Simulation summary

[r2SCAN] W₇Mo [#229]: bulk modulus = 313 GPa
[r2SCAN] MgAl₁₀O₁₆ [#160]: net moment = 0.00 μB per atom
[r2SCAN] MgNb₁₂PbSi₄C₆ [#174]: net moment = 0.00 μB per atom
[r2SCAN] NaLa₇Bi₇IO₃₂ [#3]: bulk modulus = 107 GPa
[r2SCAN] SiTe₂ [#122]: energy of formation = -0.07 eV per atom
[r2SCAN] NbGe₂ [#66]: net moment = 0.00 μB per atom
[r2SCAN] Pd2Th5O12 [Cmmm], (001) surface: adsorption energy of whole CH4 in r2SCAN = -0.09 eV
[r2SCAN] Ta₃In₃C₂ [#164]: density = 11.16 g/cm³, cohesive energy = 6.18 eV/atom, states at Fermi level = 0.43 per eV per atom